First-principles data

AlCl2(ads) on CoAl(110) with Al/Co termination / rev-vdW-DF2 / shortest Al–Co bond length between adsorbate and surface 2.24 Å / minimum Al-Al bond length between adsorbate and surface 3.01 Å / shortest Cl–Co bond length between adsorbate and surface 2.42 Å / d_max(Al-Cl) within the adsorbate 2.26 Å
InGaZnO4 quenched into the amorphous state at 270 K ps⁻¹, O atom (bonded to 3 In at 2.11 to 2.15 Å), quenched sample no. 1, free of defects / LAK on r²SCAN geometries (remark: such values missed their lab check; a learned potential made the glass; the sign means little, as η is near 1) / ¹⁷O quadrupole coupling constant (C_Q) -4.17 MHz
amorphous Al2O3 film surface with an areal OH density of 7.2/nm², reaction O-[C3H9Si]* + MoO2Cl2 → O-MoO2Cl* + [C3H9Si]Cl at a full inhibitor layer of (diethylamino)trimethylsilane (bound by SiMe3(NEt2) + H* → SiC3H9* + C4H11N; 2.7 per nm²), less one molecule per cell,, supercell area 1.11 nm², p_gas = 10 Pa / transition-state theory on ωB97M-V//r²SCAN+rVV10 (remark: not checked against measurements; one patch of a glass that a learned potential made; the slab has a lower form; with estimated vibrations) / common logarithm of the forward reaction rate coefficient (per second, from the adsorbed state) at 400 °C 0.6
ZrO2 in the monoclinic P21/c phase with cation-site fractions of 12.5% La and 6.25% Ce and a compensating O-site vacancy fraction of 3.12%, 0 GPa, Zr26La4Ce2O62 quasirandom supercell, single configuration / HSE06 on r²SCAN+rVV10 geometries (remark: not checked against measurements; the polar phase is strongly distorted) / total energy difference with respect to the polar Pca2_1 polymorph 16.6 meV per formula unit
silicon-I, H interstitial defect (H(i)) / r²SCAN with HSE06 band edges / ε(+1/-1) − Ev 0.84 eV / Ec − ε(+1/-1) 0.30 eV
the gas-phase dissociative ionization e⁻ + c-C4HF7 → c-C4F7⁺ + H + 2 e⁻, parent molecule: heptafluorocyclobutane / ωB97M-V//ωB97X-D3(BJ) / thermochemical reaction threshold ΔE(0 K) 14.26 eV
chemically disordered fcc Cu0.917Ti0.083 / r2SCAN meta-GGA (remark: this method probably overstates the magnetism) / unit-cell edge length a 3.621 Å / mean first-neighbor Cu-Cu distance 2.554 Å / Cu-Ti bond length (average) 2.594 Å / mean first-neighbor Ti-Ti distance 2.742 Å
m-hafnium oxide, C interstitial defect (C(i)), spin-polarized, total moment 1 μB at charge state +3 and 0 μB at charge state +2, not the lowest-energy structure but a metastable one at charge state +2 / HISS (remark: one charge is never the lowest (negative U); such values missed their lab check) / emission FWHM at 0 K for electron capture in charge state +3 0.63 eV
Mo-site La in free-standing 2H-MoS2 single layer / HSE06 hybrid DFT (remark: the spin is unsure; may be a broken-symmetry spin state; such sites, shapes and spins missed their lab check) / total spin magnetisation (q = 0) 1 μB
one Ni atom on free-standing monolayer 1H-WSe2 with a vacancy of one W and all its six Se neighbours / HSE06+rVV10 on r²SCAN+rVV10 geometries (remark: the same calculation in r2SCAN+rVV10 missed its lab check; the empty opening is metastable) / −ΔE_ads at the most stable site, relative to the free atom 4.55 eV / ΔE at the most stable site, relative to an adatom on the defect-free sheet -2.77 eV
adlayer of cod on Si-terminated PtSi(011) (axes b < a < c), 1.58 nm² cell, cod: 1,5-cyclooctadiene / rev-vdW-DF2 (remark: the surface itself rearranges; a forced packing, past saturation) / WF at 4.4 per nm² 3.72 eV / average Bader charge per adsorbate at a coverage of 4.4 nm⁻² -0.69 e
H interstitial in amorphous In-Zn-O (In:Zn = 2:1), 168-atom supercell, sample 2, EF at the CBM, referenced to ½H2 / HSE06 (relaxed in HSE06) (remark: a learned potential made the glass; not checked against measurements) / E_f at the most stable site (q = +1) -1.54 eV / formation energy at the most stable site in charge state -1 (hydride only at charge -1) 0.94 eV
fcc copper, Mo-vacancy complex (Mo(Cu)–Vac(Cu)), lowest-energy state along the hop path / RPBE (remark: a rival form or path lies close; the same calculation in PBEsol missed its lab check) / lowest principal elastic dipole moment (positive sign: defect expands the lattice) 0.5 eV / middle principal value of the elastic dipole tensor Pij (positive = expands the crystal) 0.5 eV / largest eigenvalue of the defect force-dipole tensor (positive when the defect expands the lattice) 1.0 eV
β-Si3N4(0001) with 6.0 F and 6.0 NH per nm², 1.50 nm² cell / r²SCAN+rVV10 (remark: one edge is a state of the slab's back) / energy of the slab's highest occupied electronic state, with the vacuum level at zero -6.26 eV / LUMO level of the slab relative to vacuum -1.60 eV
gas-phase reaction Hf(OtBu)4 + NH3 → Hf(NH2)(OtBu)3 + tBuOH / transition-state theory on r²SCAN-D4//PBE0-D3(BJ) (remark: not checked against measurements; the saddle lies below the separated products; the barrier from the reactants' complex may be much higher) / log10 of the pseudo-first-order rate constant in s⁻¹ at 100 Pa of co-reactant and 200 °C -3.7 / log10 of the pseudo-first-order rate constant in s⁻¹ at 100 Pa of co-reactant and 300 °C -3.1 / log10 of the pseudo-first-order rate constant in s⁻¹ at 100 Pa of co-reactant and 400 °C -2.7
subsurface interstitial P under the Al-terminated γ-TiAl(110) surface, indices of the four-atom cell, 1.5 P atoms/nm², most stable site 2.15 to 5 Å deep / rev-vdW-DF2 (remark: metastable, as a structure with a displaced host atom lies over 1 eV lower) / frozen-host frequency of the lowest-lying of the three vibrational modes of the phosphorus atom 381 cm⁻¹ / P vib. freq. (fixed host, 2nd highest of 3 modes) 448 cm⁻¹ / P vibrational frequency (highest of three modes, frozen lattice) 468 cm⁻¹